Calculated properties

Formula & Space group & Method & Conduction-band effective mass [mₑ] \\
\hline
C$_{12}$H$_{16}$MgO$_{8}$ & P2$_{1}$/c & r2SCAN+rVV10 & 8.70 \\
LiHfNiAl & F-43m & r2SCAN & 1.00 \\
KAgY$_{2}$F$_{8}$ & Pmmm & r2SCAN & 0.76 \\
BiAuBr$_{6}$ & P-1 & r2SCAN+rVV10 & 2.60 \\
C14H20N2O3S & P-1 & r2SCAN+rVV10 & 29.00 \\
Na$_{2}$Mn$_{2}$(C$_{2}$O$_{4}$)$_{3}$·2H$_{2}$O & P2$_{1}$/c & r2SCAN+U+rVV10 & 35.00 \\
SrGa$_{2}$Sb$_{2}$O$_{7}$ & R32 & r2SCAN & 0.94 \\
AuF3 & P6122 & r2SCAN+rVV10 & 2.70 \\
C3H6KNO5 & P21/c & r2SCAN+rVV10 & 4.00 \\
BaHfS$_{3}$ (barium hafnium sulfide) & R-3c & r2SCAN & 0.39 \\
Sr$_{2}$Cr$_{3}$O$_{8}$ & P-1 & r2SCAN+U & 4.00 \\
ZrAl$_{8}$C$_{7}$ & R-3m & HSE06 + spin-orbit coupling & 0.42 \\
RbSmO$_{2}$ & R-3m & r2SCAN & 0.60 \\
LaMnInSe$_{3}$ & Cmcm & r2SCAN+rVV10 & 4.30 \\
Rb$_{3}$Tl$_{2}$Br$_{9}$ & P-3m1 & r2SCAN+rVV10 & 0.17 \\
Ba$_{3}$Fe$_{2}$MoO$_{9}$ & P-3m1 & r2SCAN+U & 2.10 \\